## Br at the Σ5 (310)[001] symmetric tilt grain boundary in fcc Cu, substituting for Cu 1.1 Å from the boundary plane, one solute atom per 0.81 nm²
DFT (r2SCAN) results
remark: this method missed its lab check
segregation energy relative to a substitutional site in bulk Cu (negative = favorable segregation): -1.24 eV